Computed values

formula, space group, case, method, result, measured
potassium cadmium germanide KCd2Ge2, I4/mmm, (102) facet, DFT (r2SCAN), surface energy per unit area 0.6 J/m², -
Ba5In2Bi6, Pbam, (100) surface, r2SCAN+rVV10, surface energy per unit area 0.6 J/m², -
Ni2C6P2O9, P-43m, -, r2SCAN+rVV10, shear modulus of elasticity 4 GPa; tensile modulus 11 GPa, -
perovskite IrCaO3, -, (010) facet, RPBE, "OH adsorption energy using the revised PBE functional of Hammer, Hansen and Nørskov 0.32 eV; OOH adsorption energy using the revised PBE functional of Hammer, Hansen and Nørskov 3.28 eV; ΔE_OH* − ΔE_OOH* calculated with RPBE -2.962 eV", -
γ-Y2Si2O7, -, -, DFT (r2SCAN), ρ 4.05 g/cc; energy relative to competing phases -22 meV atom⁻¹; atomization energy per atom 6.91 eV atom⁻¹, "density = 4.04 g/cm³ (γ, theoretical (X-ray) density)"
Hf-Mo-In compound Hf2MoIn, P4/mmm, face: (0 0 1), r2SCAN+rVV10, surface energy of the most stable (001) termination 1.44 J/m²; work function Φ of the (001) surface (lowest-energy termination) 4.07 eV, -
strontium platinum germanide SrPtGe3, I4mm, (100) facet, DFT (r2SCAN), H adsorption energy (r2SCAN) -0.156 eV; CO adsorption energy (r2SCAN) -0.99 eV; r2SCAN adsorption energy of H relative to that of CO 0.83 eV, -
BiInTa2O8, P-1, -, DFT (r2SCAN), average volume per atom 13 Å³/atom, -
strontium iridium boride SrIr4B4, P42/n, -, DFT (r2SCAN), average volume per atom 13 Å³/atom, -
La-Ni-Ru compound La4Ni2Ru, I-42d, "(001) facet, no spin", DFT (r2SCAN), surface energy per unit area 0.8 J/m², -
GaLi3GeO5, Pna21, -, DFT (r2SCAN), ρ 3.81 g/cc; energy relative to competing phases -5 meV atom⁻¹; atomization energy per atom 4.74 eV atom⁻¹, -
La-Pd compound La3Pd4, R-3, (41-50) facet, DFT (r2SCAN), surface energy per unit area 1.0 J/m², -